Calculated properties

formula, case, theory, remark, ¹⁷O quadrupole coupling C_Q (eQV_zz/h) [MHz], asymmetry parameter η of the electric field gradient tensor
low-density a-InGaZnO4 (ρ = 4.75 g/cm³), "O atom (bonded to 1 In and 2 Ga; 3.05 Å from the defect) at interstitial H (charge -1; as a hydroxyl; nearest metals Zn at 2.5 Å, In at 2.8 Å, Ga at 2.9 Å, In at 2.9 Å and Ga at 3.5 Å)", r2SCAN meta-GGA, "such values missed their lab check; a learned potential made the glass; it may ionize in a larger cell; metals trap two of the electrons, and in HSE06 such forms are almost never as stable as charge +1; includes a lasting rearrangement of the glass", 5.54, 0.42